Simulation summary

(010) MgZn2S2Te surface in #44, slab thickness = 10.2 Å; r2SCAN; computed direct band gap: 1.683 eV
(100) RhAu4 surface in #87, slab thickness = 9.5 Å; HSE06; electronic density of states near the Fermi level (within about 0.2 eV): 0.511 states/eV per atom
(010) InGeTe3 surface in #11, slab thickness = 6.4 Å; HSE06; computed band gap E_g: 0.00 eV
Zr12In2BiSb in #202; r2SCAN; electronic density of states near the Fermi level (within about 0.4 eV): 1.128 states/eV per atom; ΔH_mix relative to Zr6InBi (Pm-3) and Zr6InSb (Pm-3): -5.620 meV atom⁻¹